Calculated properties

When MgZn₃Ge₂O₈ (R3̄m, rhombohedral) is calculated with DFT-HSE06 (remark: doubtful: it includes the strain energy of another functional's geometry), the mixing enthalpy with respect to Fd3̄m Mg₂GeO₄ and Fd3̄m Zn₂GeO₄ is -2.391 meV per atom.
When a (101̄0)-oriented Mg₃VRh₄ surface (R3̄m, rhombohedral) (6.2 Å film) is calculated with HISS (remark: doubtful: it includes the strain energy of another functional's geometry), the E_surf is 2.10 J/m^2.
We ran SevenNet-0 (machine-learned potential) on FeCu₂Al₄ (R3̄m, rhombohedral) and found that its E_f is -0.28 eV/atom.
When a neutral O vacancy (site 1 of 3) in V3O7 (Pmmn) (40-atom cell) is calculated with MS1, the total spin magnetic moment of the cell is 6 μ_B and the largest on-site spin moment is 1.524 μ_B.
When a sheet of SnPt3S4Se4 (Cm) (1 layer) is calculated with HSE12+SOC (remark: doubtful), the ionization potential (IP) is 6.58 eV.
When Ga3TeSeS (Cm) is calculated with DFT (LDA), the cell volume per atom is 24.8 Å³/atom.
We ran DFT-HSE06 on a (0 0 1)-oriented Zr₈Au surface (I4/mmm, tetragonal) (6.3 Å film) (remark: doubtful) and found that its mean density of states in a window of roughly ±0.2 eV centred on E_F is 0.970 states/eV per atom.
When a (1 0 1)-oriented Mn₂GeSe₄ surface (I4̄2m, tetragonal) (10.1 Å film) is calculated with MGGAC (remark: not the ground state), the ionization potential (IP) is 6.13 eV.
When a neutral Ge-on-Sc antisite in La2Sc2Ge2N (I4/mmm) (35-atom cell) is calculated with HSEsol, the mean density of states in a window of roughly ±0.4 eV centred on E_F is 0.433 states/eV per atom.
We ran DFT-r2SCAN on Mo substituting for Cu in L10 AuCu (P4/mmm, tetragonal) (1 in 16) and found that its unit cell dimension a is 2.900 angstrom, its lattice parameter c is 3.496 angstrom, its avg. dopant–NN distance (12 neighbors) is 2.775 angstrom and its per-atom volume change ΔV/V_0 is 1.217 %.
We ran DFT-r2SCAN on a neutral missing Si atom (site 2 of 12) in GeSi₃ (Pm, monoclinic) (32-atom cell, Ge-rich) (remark: doubtful: it includes the strain energy of another functional's geometry) and found that its formation enthalpy is 2.85 eV.
We ran r2SCAN+SOC on a (101̄0)-oriented Mg₂RhSi surface (P6₃/mmc, hexagonal) (7.2 Å film) and found that its vacuum work function is 3.73 eV.
We ran sX-LDA on a (101̄0)-oriented MgCuP surface (P6₃mc, hexagonal) (10.2 Å film) and found that its computed minimum direct energy gap is 0.508 eV.
We ran DFT-PBEsol on K₂AgNiBr₆ (R3̄, rhombohedral) and found that its frequency of the lowest Γ-point optical mode (negative values denote imaginary frequencies) is 15.03 1/cm.
We ran DFT-r2SCAN on a neutral Pd antisite on the Nb site in Nb₂Pd₉Sb (P4/mmm, tetragonal) (24-atom cell, from the pure elements) and found that its formation enthalpy is 0.45 eV.
When N substituting for O (next to 1 Mg and 3 Sn) in Mg₃Sn₂ZnO₆ (Pm, monoclinic) (1 in 24) is calculated with DFT (LDA) (remark: doubtful: it includes the strain energy of another functional's geometry), the substitutional energy is 3.89 eV.
We ran DFT-PBEsol on Ga5Al3N7P (P3m1) and found that its E_f is -0.75 eV/atom.
When Mg6Y2Zr (P6/mmm) is calculated with DFT-PBEsol, the incompressibility is 46 GPa.
When a (0 1 0)-oriented AgAu₃Sn surface (C2/c, monoclinic) (14.8 Å film) is calculated with DFT-r2SCAN (remark: doubtful: it includes the strain energy of another functional's geometry), the E_surf is 0.90 J/m^2.
When Ti2Mo2Ru (I4/mmm) is calculated with WC (remark: doubtful: it includes the strain energy of another functional's geometry), the E_f is -0.44 eV/atom.
When BaSrGe₂ (Pmc2₁, orthorhombic) is calculated with DFT-HSE06, the mean density of states in a window of roughly ±0.4 eV centred on E_F is 0.283 states/eV per atom.
We ran DFT-PBEsol on the (100) surface of TlAuI6 (C2/m) (14.7 Å film) and found that its E_surf is 0.17 J/m^2.
When ScNi₂Au (P4/mmm, tetragonal) is calculated with HISS (remark: doubtful), the mean density of states in a window of roughly ±0.4 eV centred on E_F is 0.217 states/eV per atom.
We ran DFT-r2SCAN on a (0 0 1)-oriented In₂Se surface (Cmcm, orthorhombic) (6.0 Å film) and found that its mean density of states in a window of roughly ±0.2 eV centred on E_F is 0.354 states/eV per atom.